Calculated properties

[DFT-HSE06] HgPbSeTe in Cm: calculated energy band gap = 1.3 eV
[SCAN] TiRhCu₄ intermetallic in F4̄3m: mean atomic volume = 12 Å³/atom